[HSE06 hybrid DFT] SrCd2InGe (space group I4mm): density of states within about 0.2 eV of the Fermi energy = 0.194 states/eV per atom
[mBEEF] GaAl4N2As3 (space group R3m): density of states within about 0.2 eV of the Fermi energy = 0.056 states/eV per atom